{"compound": "SrLa2Bi9", "space_group": "P4/mmm", "system": "neutral native La interstitial (La_i), 24-atom supercell, referenced to the pure elements", "method": "PBEsol", "remark": "doubtful", "energy of formation [eV]": 1.41}
{"compound": "LiRaAgAs2", "space_group": "I-4m2", "system": "neutral Ra monovacancy (VRa), 25-atom supercell, referenced to the pure elements", "method": "r²SCAN", "energy of formation [eV]": 3.37}
{"compound": "MgTiO3", "space_group": "P-1", "system": "neutral O monovacancy (VO) (next to 2 Mg and 2 Ti), 30-atom supercell, referenced to the pure elements", "method": "r²SCAN", "energy of formation [eV]": 6.35}
{"compound": "O3-LiTiS2", "system": "neutral Ti monovacancy (VTi), 52-atom supercell, referenced to the pure elements", "method": "r2SCAN+rVV10", "energy of formation [eV]": 2.99}